Crystal; Space group; Theory; Absorption of a small sphere in water (400 to 700 nm) [μm²/μm³]; Absorption of a small sphere in water (700 to 1350 nm) [μm²/μm³]
SrNiPtGe2; #119; r²SCAN; 20; 10
ScCoCuAl; #216; r²SCAN; 20; 6.7
CaPd7Bi2; I4/mmm; r²SCAN; 17; 5.4
Sr2NiCuSn4; #38; r²SCAN; 17; 8.8